According to PET-OMAD-S (machine-learned potential), RuMo8 (I4/mmm, no. 139) (remark: without LO-TO splitting) has a highest phonon wavenumber at q = 0 (without LO–TO splitting) of 245 cm⁻¹.